Simulation summary

clean (111) surface of palladium, C atom (in C3H9Si; bonded to 3 H and Si; one of 3 alike) of the adsorbed product of the step SiMe3(NMe2) → SiMe3* + NMe2*, areal coverage of 0.95 per square nanometer by r²SCAN+rVV10 (remark: the product may have lower forms) -> shortest C-H bond distance 1.09 Å, longest C–H bond length 1.10 Å, r(C-Si) 1.88 Å, height relative to the topmost heavy atom of the surface before adsorption 3.1 Å
α-cristobalite SiO$_{2}$ (101) with a trimethylsiloxy grafting density of 2.4 nm⁻² and a surface OH density of 2.4 nm⁻², C atom (in a molecule with no bond to the surface; bonded to 3 H and C; 1.4 Å below the adsorbate-free surface's top heavy atom) of intact adsorbed acetylacetone (enol), areal coverage of 0.61 per square nanometer by r²SCAN+rVV10 (remark: one of several forms of this termination; at best metastable, as a reacted form is lower) -> shortest C-H bond distance 1.09 Å, longest C–H bond length 1.10 Å, bond distance R(C–C) 1.48 Å
clean Ge(100)-p(2×2) with buckled dimers, C atom (in C2H6N; bonded to 3 H and N; one of 2 alike) of the adsorbed product of the step Hf(NMe2)4 → Hf(NMe2)3* + NMe2*, areal coverage of 0.78 per square nanometer by r²SCAN+rVV10 (remark: the product may have lower forms) -> shortest C-H bond distance 1.09 Å, longest C–H bond length 1.10 Å, r(C-N) 1.45 Å, height relative to the topmost heavy atom of the surface before adsorption 1.5 Å
bare Mo(110), C atom (in CH3; bonded to 3 H, and to 3 Mo of the surface) of the adsorbed product of the step NMe2* → NMe* + CH3* (earlier: NMe2 is adsorbed alone), coverage 0.89 per nm² by r²SCAN+rVV10 (remark: the product may have lower forms) -> shortest C-H bond distance 1.11 Å, longest C–H bond length 1.12 Å, closest C–Mo contact distance to the surface 2.30 Å, d$_{max}$(C–Mo_surf) 2.41 Å, height relative to the topmost heavy atom of the surface before adsorption 1.7 Å
clean (111) surface of copper, C atom (bonded to 3 H and In; one of 3 alike) of intact adsorbed InMe3, areal coverage of 1.14 per square nanometer by r²SCAN+rVV10 (remark: at best metastable, as a reacted form is lower) -> shortest C-H bond distance 1.09 Å, longest C–H bond length 1.10 Å, r(C-In) 2.22 Å, height relative to the topmost heavy atom of the surface before adsorption 3.0 Å
clean (110) surface of tungsten, C atom (in C2H5; bonded to 2 H and C, and to 3 W of the surface) of reacted EtI (split into C2H5 (on W) and I (on W)), areal coverage of 0.88 per square nanometer by r²SCAN+rVV10 (remark: other products may be lower) -> shortest C-H bond distance 1.12 Å, longest C–H bond length 1.14 Å, bond distance R(C–C) 1.53 Å, closest C–W contact distance to the surface 2.30 Å, d$_{max}$(C–W_surf) 2.43 Å, height relative to the topmost heavy atom of the surface before adsorption 1.7 Å
clean (111) surface of iridium, C atom (bonded to 2 H, C and S) of intact adsorbed EtSH, areal coverage of 0.98 per square nanometer by r²SCAN+rVV10 -> shortest C-H bond distance 1.09 Å, longest C–H bond length 1.10 Å, bond distance R(C–C) 1.51 Å, r(C-S) 1.84 Å, height relative to the topmost heavy atom of the surface before adsorption 3.3 Å
hydroxylated α-Al$_{2}$O$_{3}$(0001) (15.3 bridging OH/nm²), C atom (bonded to 3 H and C; one of 3 alike) of intact adsorbed AlEt3, areal coverage of 0.73 per square nanometer by r²SCAN+rVV10 -> shortest C-H bond distance 1.09 Å, longest C–H bond length 1.10 Å, bond distance R(C–C) 1.54 Å, height relative to the topmost heavy atom of the surface before adsorption 3.0 Å